First-principles data

| Compound | Symmetry | System | Theory | Calculated band gap [eV] |
|---|---|---|---|---|
| monoclinic ordered Sn0.25Si0.75O2 | C2, #5 | - | HSE06@PBE | 5.4 |
| orthorhombic ZnSn2O5 | Cmcm, #63 | - | PBE | 1.0 |
| orthorhombic GaAlAsP | Pmm2, #25 | under 4.5 GPa pressure | GW (G0W0 from PBE) | 1.8 |
| trigonal ordered In0.25Al0.75N | P3m1, #156 | under 4 GPa pressure | GW (G0W0 from PBE) | 2.7 |